{"compound": "CaIn", "space_group": "Pm3̄m, #221", "method": "r²SCAN", "C_abs/V of a small sphere in water (400–700 nm) [μm²/μm³]": 24, "C_abs/V of a small sphere in water (700–1350 nm) [μm²/μm³]": 6.1}
{"compound": "TlNpCl6", "space_group": "P-31c", "method": "r2SCAN+rVV10 shifted to the HSE06 gap", "refractive index extrapolated to infinite wavelength": 1.98, "electronic contribution to the dielectric constant": 3.94, "refractive index at 589 nm": 2.19, "birefringence in the long-wavelength limit": 0.016, "birefringence at a wavelength of 589 nm": 0.025, "threshold energy for direct absorption of 1 per micrometer [eV]": 2.17}
{"compound": "Mn₃Zr₃S₈", "space_group": "R3̄m, #166", "method": "r²SCAN", "magnetic moment [μB/atom]": 0.27}
{"compound": "Mo₄Rh₃Ir₂", "space_group": "C2/m, #12", "system": "Mössbauer signal from 193Ir nuclei", "method": "r²SCAN", "isomer shift (IS) at the Ir site relative to Ir metal [mm/s]": 1.23}
{"compound": "RbKMg₂Sb₂", "space_group": "P4mm, #99", "method": "r2SCAN+rVV10", "nearest-neighbour bond length d(Mg–Sb) [Å]": 2.91, "nearest-neighbour bond length d(K–Sb) [Å]": 3.64, "nearest-neighbour bond length d(Rb–Sb) [Å]": 3.68}
{"compound": "Cs₂NdTbS₄", "space_group": "P3̄m1, #164", "method": "r2SCAN+rVV10", "nearest-neighbour bond length d(Tb–S) [Å]": 2.79, "nearest-neighbour bond length d(Nd–S) [Å]": 2.85, "nearest-neighbour bond length d(Cs–S) [Å]": 3.47}
{"compound": "Pd₄Au₂Zn₃", "space_group": "C2/m, #12", "method": "r²SCAN", "average QTAIM charge of Pd [e]": -0.26, "average QTAIM charge of Au [e]": -0.32, "average QTAIM charge of Zn [e]": 0.56}
{"compound": "RbRhIrSb₂", "space_group": "I4̄m2, #119", "method": "r2SCAN+rVV10", "plasma energy [eV]": 3.16, "v_F,rms [×10⁵ m/s]": 5.80, "resistivity–mean free path product (ρλ) [×10⁻¹⁶ Ω m²]": 29.4, "ħω_p,min [eV]": 1.85, "maximum plasma frequency [eV]": 3.64, "ρλ product along the best axis [×10⁻¹⁶ Ω m²]": 22.0}
{"compound": "C28H20Cl6FeN4", "space_group": "P-1", "method": "r2SCAN+rVV10 shifted to the HSE06 gap", "index of refraction at 44° to the b-axis for a wavelength of 589 nm": 1.69, "principal refractive index at 589 nm (axis close to the bc-plane normal)": 1.88, "principal index of refraction at λ = 589 nm with vibration direction 37° from c": 2.18}
{"compound": "LaRh₄In", "space_group": "F4̄3m, #216", "method": "HSE", "computed bandgap energy [eV]": 0.00}
{"compound": "Y2Cr2O7", "space_group": "I41/a", "method": "r2SCAN+U", "Curie temperature [K]": 189, "mean-field transition temperature T_MF [K]": 268, "Θ_CW [K]": 268, "spin-wave bandwidth [meV]": 96, "spin stiffness D [meV Å²]": 171, "exchange stiffness constant A_ex [pJ/m]": 2.2}
{"compound": "C₂₀H₃₆N₄O₄P₂S₄", "space_group": "P1̄, #2", "method": "r2SCAN+rVV10 shifted to the HSE06 gap", "threshold energy for direct absorption of 1 per micrometer [eV]": 3.58, "computed absorption edge offset above E_g [eV]": 0.17, "threshold energy for direct absorption of 10 per micrometer [eV]": 3.58, "α_dir(589 nm) [per μm]": 0.00, "photovoltaic efficiency limit of a 0.5 μm film from direct optical transitions [%]": 0.9}
{"compound": "SrNiIrAl₅", "space_group": "Imm2, #44", "method": "r²SCAN", "resistivity × MFP, worst axis [×10⁻¹⁶ Ω m²]": 22.1}
{"compound": "NaLaSe₂", "space_group": "R3̄m, #166", "method": "r2SCAN+rVV10", "electron eff. mass (ab plane) [m₀]": 0.61, "m_e*[001] [m₀]": 0.60}
{"compound": "FrCuPaS₃", "space_group": "Cmcm, #63", "method": "r2SCAN+rVV10", "magnetic moment [μB/atom]": 0.00}
{"compound": "La₃AmO₇", "space_group": "Cmcm, #63", "method": "r2SCAN shifted to the HSE06 gap", "refractive index extrapolated to infinite wavelength": 2.10, "electronic contribution to the dielectric constant": 4.40, "refractive index at 589 nm": 2.18, "birefringence in the long-wavelength limit": 0.051, "birefringence at a wavelength of 589 nm": 0.039, "threshold energy for direct absorption of 1 per micrometer [eV]": 2.78}